Computed values

Formula & System & Method & Spin density integrated over the atom's Voronoi cell [electrons] \\
\hline
monoclinic HfO$_2$ & Zr$_\text{Hf}$-N$_\text{O}$, charge +2, spin 1/2, on the O site with 3 Hf at a mean 2.08 Å, about C1 symmetry, nucleus: Hf with 6 O at 2.05 to 2.23 Å and 1 N at 2.24 Å, 2.24 Å from the atom with the most spin & DD-PBE0 on HSE06 geometries & -0.004 \\
4H-SiC & interstitial C next to a vanadium-on-Si substitution, 4H polytype, charge 0, spin 1/2, on the quasi-cubic site of Si, about Cs symmetry, nucleus: Si with 4 C at 1.86 to 1.90 Å, 3.11 Å from the atom with the most spin, mean of 2 alike & DD-PBE0 on HSE06 geometries & 0.007 \\